Computed values

PET-OMAD-S (machine-learned potential) run on AlBN₂ [R3m], -1% equibiaxial strain in (112̄0) finished: strain energy = 2.874 meV per atom, half-trace of the in-plane stress tensor (compression negative) = -5.646 GPa
PET-OMAD-S+D3(BJ) (machine-learned potential) run on BaMg₂Sb₂ [P3̄m1], -1.6% equibiaxial strain in (0001) finished: strain energy = 3.850 meV per atom, half-trace of the in-plane stress tensor (compression negative) = -1.311 GPa
PET-OMAD-S (machine-learned potential) run on rock-salt ZrN [Fm-3m], +3.6% biaxial strain in the (001) plane finished: strain energy = 49.07 meV per atom, half-trace of the in-plane stress tensor (compression negative) = 16.89 GPa
MACE-MPA-0 (machine-learned potential) run on CsCl-type RuTi, +1% equibiaxial strain in (001) finished: strain energy = 4.157 meV per atom, half-trace of the in-plane stress tensor (compression negative) = 4.522 GPa
PBEsol run on wurtzite AlN, ε = +2.4% along [11̄00], all other strain components zero finished: strain energy = 6.898 meV per atom, σ (uniaxial, tension positive) = 8.803 GPa
PET-MAD-S 1.6 (machine-learned potential) run on hcp Re [P63/mmc], -3% biaxial strain in the (10-10) plane finished: strain energy = 44.64 meV per atom, half-trace of the in-plane stress tensor (compression negative) = -18.62 GPa
Tersoff (force field) run on zinc-blende AsGa [F4̄3m], +1.2% equibiaxial strain in (001) finished: strain energy = 2.649 meV per atom, half-trace of the in-plane stress tensor (compression negative) = 1.538 GPa
GFN1-xTB (tight binding) run on zinc-blende AlAs, ε = +1.6% along [001], all other strain components zero finished: strain energy = 1.439 meV per atom, σ (uniaxial, tension positive) = 1.364 GPa
PET-OMat-S (machine-learned potential) run on hcp Ti, -1.5% equibiaxial strain in (0001) finished: strain energy = 4.789 meV per atom, half-trace of the in-plane stress tensor (compression negative) = -2.841 GPa
PBE run on GaHSnSr [P3m1], +0.8% equibiaxial strain in (0001) finished: strain energy = 0.974 meV per atom, half-trace of the in-plane stress tensor (compression negative) = 0.907 GPa
WC run on cubic BP, -1.5% equibiaxial strain in (001) finished: strain energy = 6.369 meV per atom, half-trace of the in-plane stress tensor (compression negative) = -5.875 GPa
r2SCAN run on antifluorite Rb₂S, uniaxial [001] strain of +2.25% finished: strain energy = 1.422 meV per atom, σ (uniaxial, tension positive) = 0.542 GPa